methyl-terminated amorphous SiO2 with residual OH (2.8 Si-CH3 and 1.4 OH per nm²), a model of SiOCH, reaction [C7H17NO2Si]H* + Ru(EtCp)2 → [C7H17NO2Si]Ru(EtCp)* + EtCpH (Ru(EtCp)2 = bis(ethylcyclopentadienyl)ruthenium) at a full inhibitor layer of (3-aminopropyl)triethoxysilane (bound by APTES + H* → SiC7H18NO2* + C2H6O; 0.7 per nm²), 1.45 nm² supercell, gas pressure 10 Pa
functional: transition-state theory on HSE06-D3(BJ)//r2SCAN+rVV10
remark: not checked against measurements; an unconfirmed saddle; one patch of a glass that a learned potential made; the separated products may be too high; the slab may have a lower form; with estimated vibrations
base-10 logarithm of the per-site net rate in s⁻¹ at 150 °C, assuming no competing reactions: -22.7
base-10 logarithm of the per-site net rate in s⁻¹ at 250 °C, assuming no competing reactions: -17.6
base-10 logarithm of the per-site net rate in s⁻¹ at 350 °C, assuming no competing reactions: -14.4